CsLaCdTe3 in Cmcm, No. 63 / r2SCAN+rVV10, averaged at 300 K / direction-averaged hole mass: 0.72 mₑ
CaZrO3 in R3c, No. 161 / DFT-r2SCAN / calculated smallest direct gap: 5.07 eV